DFT results

Ca4LaC2 (calcium lanthanum carbide) (space group #139) was studied in r2SCAN meta-GGA, where its mean atomic volume equals 31.5 Å3/atom. Within r2SCAN+rVV10, LuCsOF2 (space group #123) is found to have a ρ_calc of 7.04 g/cm³, an energy relative to the most stable decomposition products of 149 meV atom⁻¹ and an E_coh of 5.56 eV atom⁻¹. Within r2SCAN meta-GGA, Eu3Au2Zn2As4 (europium gold zinc arsenide) (space group #164) is found to have a mean atomic volume of 23.0 Å3/atom. Sr2AlSbO6 (space group R-3) was studied in r2SCAN meta-GGA, where its ρ_calc equals 5.94 g/cm³ and its E_coh equals 5.46 eV atom⁻¹. Within r2SCAN meta-GGA, ScCo4Cu intermetallic (space group #216) is found to have a net magnetic moment μ of 0.99 Bohr magnetons per atom. Within r2SCAN meta-GGA, FeRuTe4 (space group P21/c) is found to have a K0 of 106 GPa. Within HSEsol, Cs3BiSe3 (space group P213) is found to have a formation enthalpy of -1.06 eV atom⁻¹. Within r2SCAN+rVV10, orthorhombic NiLi2O2 is found to have a formation enthalpy of -1.70 eV atom⁻¹. Mn4AsBr5 (space group #5) was studied in r2SCAN+U+rVV10, where its largest local moment equals 4.36 μ_B, its magnetisation μ0M equals 0.00 T and its magnetic energy difference ΔE = E_other − EFM (lowest-energy other order) equals -50 meV per magnetic atom. Within r2SCAN meta-GGA, ReO(PO4) (space group C2/c) is found to have a net magnetic moment μ of 0.00 Bohr magnetons per atom. Na2CoRuO4 (space group P2/m) was studied in r2SCAN+U, where its formation enthalpy equals -1.53 eV atom⁻¹. Within r2SCAN meta-GGA, Y3IrPd2Tl3 intermetallic (space group #174) is found to have a mean atomic volume of 22.1 Å3/atom. Within r2SCAN+rVV10, thallium monosulfide (TlS) (space group #166) is found to have a net magnetic moment μ of 0.00 Bohr magnetons per atom. Within DFT (PBE), AuSr2BrF2 (space group #99) is found to have a ρ_calc of 6.00 g/cm³, an energy relative to the most stable decomposition products of 103 meV atom⁻¹ and an E_coh of 4.26 eV atom⁻¹. Within HSE06 hybrid DFT, Al2BaSe2S2 (space group #70) is found to have a formation enthalpy of -1.57 eV atom⁻¹. CrHfTaO6 (chromium hafnium tantalum oxide) (space group #43) was studied in DFT (PBE), where its largest local moment equals 2.38 μ_B, its magnetisation μ0M equals 0.00 T and its magnetic energy difference ΔE = E_other − EFM (lowest-energy other order) equals -6 meV per magnetic atom. Sr2PaN2 (strontium protactinium nitride) (space group #164) was studied in isotropic Eliashberg theory in PBEsol, where its superconducting critical temperature Tc from the isotropic Eliashberg equations equals 0.3 K. Within DFT (PBE), TmPd2Si2 (space group I4/mmm) is found to have a ρ_calc of 8.59 g/cm³, an energy relative to the most stable decomposition products of -79 meV atom⁻¹ and a Fermi-level density of states of 0.46 per eV per atom. Within r2SCAN+rVV10, BiAuTe2 (bismuth gold telluride) (space group #156) is found to have a ρ_calc of 8.64 g/cm³, an energy relative to the most stable decomposition products of 102 meV atom⁻¹ and an E_coh of 2.93 eV atom⁻¹. Within r2SCAN+U, MoWBaKO6 (space group #216) is found to have a largest local moment of 1.63 μ_B, a magnetisation μ0M of 0.00 T and a magnetic energy difference ΔE = E_other − EFM (lowest-energy other order) of -88 meV per magnetic atom. Within DFT (PBE), Gd3Zr2B10 (space group P6/mmm) is found to have a K0 of 184 GPa. Within r2SCAN meta-GGA, NaSb3O8 (space group #148) is found to have a computed direct band gap of 2.11 eV. Within r2SCAN meta-GGA, CuZnO2 (copper zinc oxide) (space group #12) is found to have a mean atomic volume of 10.0 Å3/atom. Within DFT (PBE), YMgCu4 (space group F-43m) is found to have a net magnetic moment μ of 0.00 Bohr magnetons per atom. Within r2SCAN meta-GGA, Ce2Mg2Al6C7 (cerium magnesium aluminum carbide) (space group #166) is found to have a largest local moment of 0.41 μ_B, a magnetisation μ0M of 0.06 T, a magnitude of the spin polarization at the Fermi level of 46 % and a magnetic energy difference ΔE = E_other − EFM (lowest-energy other order) of 0.0 meV per magnetic atom. wurtzite MgS (space group P63mc) was studied in r2SCAN meta-GGA, where its formation enthalpy equals -1.65 eV atom⁻¹. Experiment gives MgS (Fm-3m) a formation enthalpy of -346 kJ/mol (298.15 K). Cs2InBi intermetallic (space group #146) was studied in HSE06 hybrid DFT, where its computed direct band gap equals 0.44 eV and its bandgap calculated with spin–orbit coupling (SOC) equals 0.00 eV. Within HSE06 hybrid DFT, Lu2HfSe4S (space group C2/m) is found to have a computed energy band gap of 1.43 eV. CoBrCl (space group #24) was studied in r2SCAN+U+rVV10, where its largest local moment equals 2.56 μ_B, its magnetisation μ0M equals 0.00 T and its magnetic energy difference ΔE = E_other − EFM (lowest-energy other order) equals -25 meV per magnetic atom. WRe2Rh2 intermetallic (space group #166) (NM calculation) was studied in r2SCAN meta-GGA, where its formation enthalpy equals -0.07 eV atom⁻¹. TmFe4Ge2 (space group P42/mnm) was studied in r2SCAN meta-GGA, where its formation enthalpy equals -0.27 eV atom⁻¹. Within r2SCAN meta-GGA, TiAg2Au intermetallic (space group #129) is found to have a net magnetic moment μ of 0.00 Bohr magnetons per atom.